| crystal | space group | case | method | remark | result |
|---|---|---|---|---|---|
| HfZr4N5 | I4/mmm | +2.4% biaxial strain in the (001) plane | LAK | - | density of states within about 0.2 eV of the Fermi level 0.335 states/eV per atom |
| α-Sr₂CrO₄ | - | spins parallel | PBEsol | - | net magnetic moment 0.28 μB per atom |
| TiNbGaC | Pm, no. 6 | - | PBEsol | - | density of states within about 0.2 eV of the Fermi level 0.425 states/eV per atom |
| CrAsSe₄ | C2/m, no. 12 | spins parallel | LDA | - | net magnetic moment 0.30 μB per atom |
| Cu₃InSn₃Bi | Pmm2, no. 25 | at 4.5 GPa | MACE-MPA-0 (machine-learned potential) | - | volume 21.4 Å³ per atom |
| FeCo3 | P4/mmm | - | LDA | not the ground state; doubtful | net magnetic moment 0.00 μB per atom |
| VNbO₅ | P4/nmm, no. 129 | - | HSE06+D3 | - | volume 13.6 Å³ per atom |
| InBi | P6̄m2, no. 187 | -2% uniaxial strain along [0001] | PBEsol | doubtful | energy relative to the unstrained cell 0.993 meV/atom |
| V8Zn | I4/mmm | +1% uniaxial strain along [100] | PBEsol | - | energy relative to the unstrained cell -0.069 meV/atom; uniaxial stress, positive in tension 0.341 GPa |
| V₂Au | I4/mmm, no. 139 | - | r2SCAN | - | density 11.30 g/cm³; mean distance to the nearest neighbour 2.624 Å; lattice constant a 2.624 Å; lattice constant c 12.76 Å; mean distance from the V site to its 12 nearest neighbours 2.743 Å |
| BaMnWO₆ | P312, no. 149 | - | r2SCAN | - | shear modulus (Hill average) 42.80 GPa; Young's modulus (Hill average) 112.8 GPa; elastic constant C11 216.5 GPa; elastic constant C12 100.9 GPa; elastic constant C13 60.30 GPa; elastic constant C33 118.1 GPa |
| YCr₂Ge₂ | I4/mmm, no. 139 | - | AM05 | - | density of states within about 0.2 eV of the Fermi level 0.521 states/eV per atom; largest spin moment on one atom 2.463 μB |
| B2PN | Amm2 | - | rev-vdW-DF2 | - | formation energy -0.29 eV per atom |
| Ni₄SnSb | P4mm, no. 99 | - | OFR2 | - | density of states within about 0.2 eV of the Fermi level 0.706 states/eV per atom |
| Rb₂TiClBr₅ | I4mm, no. 107 | - | PBEsol | doubtful | mean electron effective mass 1.64 electron masses |
| Mg₂MnPN₄ | Fmm2, no. 42 | - | MACE-MPA-0 (machine-learned potential) | - | volume 11.4 Å³ per atom |
| CdPb4S5 | I4/mmm | +2% uniaxial strain along [100], other dimensions held | r2SCAN | - | hole mass (harmonic mean over directions) 0.272 m_e; energy relative to the unstrained cell 2.529 meV/atom; uniaxial stress, positive in tension 1.669 GPa |
| Sc₃Pt₄Zn₂ | C2/m, no. 12 | - | PBEsol | - | volume 16.5 Å³ per atom |
| CdGeTeO₆ | P3̄1c, no. 163 | - | PBEsol | - | formation energy -1.39 eV per atom |
| HfSi₅N₈ | I4̄, no. 82 | +3% biaxial strain in the (001) plane | B3PW91 | - | theoretical band gap 4.91 eV |
| CdHg₄Se₃STe | C222₁, no. 20 | -1% biaxial strain in the (010) plane | HSEsol | - | volume 28.5 Å³ per atom |
| MgCd₂ZnSe₄ | P4̄2m, no. 111 | - | PBEsol | doubtful | static dielectric constant 9.9 |
| Ti₂AuAg | Pmm2, no. 25 | - | AM05 | - | net magnetic moment 0.37 μB per atom |
| BaCa3S4 | Cmmm | P-1 order | PBEsol | - | volume 24.9 Å³ per atom |